First-principles data

Q: What does HSE06 give for tetragonal Rh2UGe2 [P4/nmm, no. 129] (remark: not the ground state)?
A: The computed energy band gap is 0.00 eV.
Measurements on Rh2UGe2 (phase not stated) find a band gap of 0 eV (a metal, no gap).